Calculated properties

compound	case	functional	remark	result
amorphous InGaZnO4	Zn atom (bonded to 4 O at 1.87 to 2.00 Å), defect-free, quenched sample 2	r2SCAN with semicore states	such values missed their lab check; a learned potential made the glass	C_Q (e²qQ/h) of ⁶⁷Zn -23.2 MHz
In-Ga-Zn oxide (amorphous, 1:1:2 metal atomic ratio)	Zn atom (bonded to 5 O; 3.52 Å from the defect) at interstitial H (charge -1; as H on metal; nearest metals Zn at 1.7 Å, In at 2.1 Å, Zn at 2.3 Å, Ga at 2.6 Å and In at 3.2 Å)	HSE06 on r2SCAN geometries	such values missed their lab check; a learned potential made the glass; usually not the lowest form at this charge	C_Q (e²qQ/h) of ⁶⁷Zn 32.4 MHz
amorphous InZnO_x (In/Zn = 1/5)	Zn atom (bonded to 4 O; 3.96 Å from the defect) at an O vacancy holding one H (charge -1; as H on metal; the missing O was bonded to 4 Zn; nearest metals Zn at 1.8 Å, Zn at 1.9 Å, Zn at 2.2 Å, Zn at 2.8 Å and Zn at 3.4 Å)	DFT (r2SCAN)	such values missed their lab check; a learned potential made the glass; it may ionize in a larger cell; metals trap two of the electrons, and in HSE06 such forms are almost never as stable as charge +1	C_Q (e²qQ/h) of ⁶⁷Zn -22.4 MHz; η (EFG) 0.76
In-Ga-Zn oxide (amorphous, 1:1:4 metal atomic ratio)	Zn atom (bonded to 4 O at 1.93 to 2.02 Å), defect-free quenched configuration #1	HSE06 on r2SCAN geometries	such values missed their lab check; a learned potential made the glass	C_Q (e²qQ/h) of ⁶⁷Zn 21.8 MHz
amorphous InZnO_x (In/Zn = 1/3)	Zn atom (bonded to 4 O; to 5 O without the defect; 2.62 Å from the defect) at interstitial H (charge -1; as a hydroxyl; nearest metals Zn at 2.2 Å, In at 2.4 Å, Zn at 2.5 Å, In at 2.6 Å and Zn at 2.6 Å)	HSE06 on r2SCAN geometries	such values missed their lab check; a learned potential made the glass; it may ionize in a larger cell; metals trap two of the electrons, and in HSE06 such forms are almost never as stable as charge +1; includes a lasting rearrangement of the glass	C_Q (e²qQ/h) of ⁶⁷Zn -11.3 MHz
amorphous InZnO_x (In/Zn = 1/1)	Zn atom (bonded to 3 O; to 4 O without the defect; 1.75 Å from the defect) at an O vacancy (charge 0; the missing O was bonded to 2 In and 1 Zn; nearest metals In at 1.7 Å, Zn at 1.7 Å, In at 1.8 Å, Zn at 3.4 Å and Zn at 3.5 Å)	HSE06 on r2SCAN geometries	such values missed their lab check; a learned potential made the glass	C_Q (e²qQ/h) of ⁶⁷Zn 31.7 MHz